DFT results

When InGaAsSb (P4/mmm) (at 1.5 GPa) is calculated with BEEF-vdW, the D(E) averaged from about 0.2 eV below to about 0.2 eV above EF is 0.600 states/eV per atom and the mean Fermi velocity ⟨vF⟩ is 7.770 10⁵ m/s.
We ran r2SCAN on hexagonal YGe (P63/mmc, #194) (started as wurtzite) and found that its D(E) averaged from about 0.2 eV below to about 0.2 eV above EF is 1.138 states/eV per atom, its mean Fermi velocity ⟨vF⟩ is 2.988 10⁵ m/s and its energy relative to the Cmcm phase is 563.5 meV per atom.
When rock-salt InAs (Fm-3m) is calculated with PBEsol, the D(E) averaged from about 0.2 eV below to about 0.2 eV above EF is 0.560 states/eV per atom, the mean Fermi velocity ⟨vF⟩ is 8.594 10⁵ m/s, the VRH shear modulus G is 29.26 GPa, the E_Hill is 77.46 GPa, the elastic stiffness constant C12 is 32.76 GPa and the elastic stiffness constant C44 is 17.13 GPa. In the lab, InAs (F-43m) shows a shear modulus of 28 GPa and a Young's modulus of 76 GPa (polycrystal).
When orthorhombic NiPt3Te4 (Fmmm, #69) (+1% biaxial strain in the (001) plane) is calculated with OFR2, the D(E) averaged from about 0.2 eV below to about 0.2 eV above EF is 0.160 states/eV per atom.
When orthorhombic Zr3Ga4 (Immm, #71) (+1% biaxial strain in the (001) plane, other dimensions held) is calculated with r2SCAN, the D(E) averaged from about 0.2 eV below to about 0.2 eV above EF is 0.426 states/eV per atom, the strain energy per atom is 3.046 meV per atom and the average in-plane stress (σxx + σyy)/2 (tensile > 0) is 2.730 GPa.
We ran rev-vdW-DF2 on trigonal Ge3S2Te4 (P3m1, #156) (+0.5% biaxial strain in the (0001) plane) and found that its D(E) averaged from about 0.2 eV below to about 0.2 eV above EF is 0.758 states/eV per atom, its strain energy per atom is 0.451 meV per atom and its average in-plane stress (σxx + σyy)/2 (tensile > 0) is 0.494 GPa.
When orthorhombic Rh2Cu7 (Fmmm, #69) is calculated with PBEsol, the D(E) averaged from about 0.2 eV below to about 0.2 eV above EF is 0.718 states/eV per atom.
We ran PBEsol on tetragonal BeSnSi2As4 (I-4, #82) and found that its D(E) averaged from about 0.2 eV below to about 0.2 eV above EF is 0.533 states/eV per atom.